DFT results

Calculations on an In atom (bonded to 5 O; 2.51 Å from the defect) at an O vacancy (charge +2; the missing O was bonded to 1 In and 2 Ga; nearest metals Ga at 2.4 Å, In at 2.5 Å, Ga at 2.5 Å, Zn at 2.9 Å and Zn at 3.3 Å) in amorphous 1:3:2 indium-gallium-zinc oxide with DFT (r2SCAN) (remark: such values missed their lab check, which had only other elements; a learned potential made the glass) yield a QCC C_Q for In-115 of 265 MHz and a quadrupole asymmetry parameter η of 0.58. With DFT (r2SCAN), we obtain for an In atom (bonded to 4 O at 2.05 to 2.13 Å) in indium gallium oxide (amorphous, 1 In per 1 Ga) (melt-quench model no. 5, without defects) (remark: such values missed their lab check, which had only other elements; a learned potential made the glass) a QCC C_Q for In-115 of 226 MHz and a quadrupole asymmetry parameter η of 0.85.